First-principles data

W on Ga's site with added H near the interface of amorphous SiO2 on amorphous InGaZnO4 (model 2), 2.5 Å into the amorphous InGaZnO4 from interface 1
functional: HISS
remark: one site in one model; shallow levels aren't counted; the passivant doesn't stay bonded at the defect; includes a wider rearrangement of the stack; its depth differs with its charge
most stable defect charge state with the Fermi energy at the amorphous InGaZnO4 valence-band edge: 4 e
stable defect charge for the Fermi level at the bottom of the conduction band of amorphous InGaZnO4: 1 e

O vacancy with added NH near the interface of amorphous Al2O3 on amorphous InGaZnO4, depth in a-Al2O3 = 0.6 Å, relative to interface 1
functional: HISS
remark: one site in one model; shallow levels aren't counted; the passivant doesn't stay bonded at the defect
most stable defect charge state with the Fermi energy at the amorphous InGaZnO4 valence-band edge: 2 e
stable defect charge for the Fermi level at the bottom of the conduction band of amorphous InGaZnO4: 0.00 e